Computed values

Si dangling bond with C, C, N back bonds plus an extra F, near the interface of nitrided SiO$_{2}$ and 4H-SiC(11$\bar{2}$0), Δz = 0.7 Å into 4H-SiC from interface 2 by hybrid DFT (HSE06) (remark: one site in one model) → net spin magnetic moment in charge state 0 0.00 μ_B, shortest bond length of the F atom, to Si, charge state 0 1.586 Å, q$_{IAO}$(F), charge state 0 -0.53 e